DFT results

MnRuCo2Pt2Ni2 [P4/mmm] / MACE-MPA-0 (machine-learned potential) / bulk modulus 210 GPa
WMoN2 [P-3m1] / SevenNet-0 (machine-learned potential) / bulk modulus 396 GPa
PbGeSi [Imma] / PET-OMat-S (machine-learned potential) / bulk modulus 46 GPa
Mo6GaAl [Pm-3] / PET-OMat-S (machine-learned potential) / bulk modulus 214 GPa
CuAlTi2O6 [R3] / rigid-ion Morse (force field) / bulk modulus 188 GPa
Ge3Si3N8 [R-3m] / SevenNet-0 (machine-learned potential) / bulk modulus 267 GPa
YTiO3 [Pm-3m] / PBE / bulk modulus 190 GPa [experimental value: YTiO3 (GdFeO3-type perovskite, Pnma): bulk modulus 163 GPa (isothermal, from high-pressure compression)]
CSi5 [P3m1] / r2SCAN / bulk modulus 109 GPa
BiInN2 [R-3m] / PET-OMat-S (machine-learned potential) / bulk modulus 152 GPa
IrSn2 [Fm-3m] / CHGNet 0.3.0 (machine-learned potential) / bulk modulus 111 GPa
Hg2PbP2 [P-4m2] / PET-MAD-S 1.6 (machine-learned potential) / bulk modulus 65 GPa
LaCuTi2O6 [P4/mmm] / PBE / bulk modulus 185 GPa
Zn4TeO7 [F-43m] / PET-MAD-S 1.6 (machine-learned potential) / bulk modulus 140 GPa
rubidium iodide [P6_3/mmc], at 1 GPa, starting from the P63/mmc structure / PBEsol / bulk modulus 16 GPa [experimental value: RbI (rocksalt, Fm-3m) at ambient pressure: bulk modulus 10.5 GPa (298 K, isothermal, from compiled compressibilities)]
Sn3N4 [P31c] / PBEsol / bulk modulus 118 GPa [experimental value: Sn3N4 (γ, spinel, Fd-3m): bulk modulus 149 GPa (equation of state)]
Cu2InGaO4 [P-3m1] / PBEsol / bulk modulus 145 GPa